Simulation summary

| crystal | symmetry | case | method | remark | result |
|---|---|---|---|---|---|
| Cu3PS4 | Pmn21 | - | r2SCAN+rVV10 | - | mass per unit volume 4.29 g/cm3; decomposition energy ΔEd (compound minus competing phases) -70 meV per atom; cohesive energy 3.91 eV atom⁻¹ |
| rhombohedral LiTbS2 | R-3m, rhombohedral | (0001) face | HSE06, as a correction to r2SCAN+rVV10 | 4f levels left out | HSE06 ionisation potential (IP) 5.14 eV; depth of the HSE06 conduction band minimum below the vacuum level 2.45 eV |
| orthorhombic Nb5Re | Cmmm, orthorhombic | - | DFT (r2SCAN) | - | bulk modulus B0 203 GPa |
| ilmenite-type ZnGeO3 | R-3 | - | DFT (r2SCAN) | - | mass per unit volume 6.24 g/cm3; decomposition energy ΔEd (compound minus competing phases) 16 meV per atom; cohesive energy 4.50 eV atom⁻¹ |
| cubic Ba2MgTeO6 | Fm-3m, cubic | - | HSEsol | - | computed band gap 4.3 eV |
| baddeleyite (ZrO2) | - | gap: HSE06, wavelength: 589, thickness: 500 | r2SCAN with independent particles and HSE06's gap, at 589 nm | - | refractive index n at 589 nm (below the direct band gap) 2.16; Δn at 589 nm (for hν < direct Eg) 0.087 |
| monoclinic ZnGe3Nb2O9 | Cm, monoclinic | - | DD-r2SCANH with spin-orbit coupling | - | DD-r2SCANH minimum direct gap minus fundamental gap 0.46 eV |
| hexagonal Ta2CuGa3 | P6_3/mmc, hexagonal | - | DFT (r2SCAN) | - | volume 15 Å3/atom |
| Sr2P2Se6 | P21/c | - | an optimally tuned hybrid (PBE-based, with a spin-orbit correction) | - | computed direct–fundamental bandgap difference (optimally tuned hybrid functional) 0.00 eV |
| monoclinic Zn2Ge2SbP3 | C2, monoclinic | - | hybrid DFT (HSE06) | - | computed minimum direct band gap 1.42 eV |
| Ba3CuAu2 | Pnma | (101) surface | r2SCAN+rVV10 | - | WF 2.5 eV |
| hexagonal SrCuBi | P6_3/mmc, hexagonal | - | DFT (r2SCAN) | - | net spin moment 0.0 μB per atom |
| monoclinic AgZn2O(BO3) | P2_1/c, monoclinic | - | DFT (r2SCAN) | - | volume 14 Å3/atom |
| monoclinic As2Te3 | P2_1/m, monoclinic | - | HSE06+D3 | - | net spin moment 0.0 μB per atom |
| tetragonal CaZnGa6 | P4/mmm, tetragonal | - | DFT (r2SCAN) | - | mass per unit volume 5.68 g/cm3; decomposition energy ΔEd (compound minus competing phases) 19 meV per atom; cohesive energy 2.83 eV atom⁻¹; DOS at EF 0.22 per eV per atom |
| orthorhombic TiWB | Cmcm, orthorhombic | (0 1 0) face | learned potential, on a structure that it relaxed and DFT didn't | - | CO adsorption energy from a machine learning potential (structure relaxed with that potential, not DFT) -3.31 eV |
| cubic HfNiBi | F-43m, cubic | (1 1 0) face, treated as non-magnetic | r2SCAN+rVV10 | - | specific surface energy 1.1 J/m2 |
| Th2Co2Tl | Cmmm | (010) surface | RPBE | - | RPBE adsorption energy of N -1.09 eV |
| Pr(CN2)F | Cmcm | - | r2SCAN+rVV10 | - | modulus of rigidity 48 GPa; Young's modulus 128 GPa |
| HfTa5C5 | C2/m | - | DFT (r2SCAN) | - | net spin moment 0.0 μB per atom |
| rhombohedral Ca3Pt2 | R-3, rhombohedral | (10-11) face | DFT (r2SCAN) | - | specific surface energy 0.7 J/m2 |
| Zr5N2 | C2/c | (112) surface | DFT (r2SCAN) | on (112), nearest to Zr | Ea(H2O* dissociation, r2SCAN) 0.11 eV; transition-state (TS) energy for H2O splitting at the r2SCAN level -0.992 eV |
| tetragonal Y8Ta8Pt48O | I4mm, tetragonal | treated as non-magnetic | DFT (r2SCAN) | - | mass per unit volume 17.95 g/cm3; cohesive energy 6.56 eV atom⁻¹; DOS at EF 0.13 per eV per atom |
| orthorhombic MgInBr3 | Pnma, orthorhombic | - | DFT (r2SCAN) | - | E_form -1.3 eV atom⁻¹ |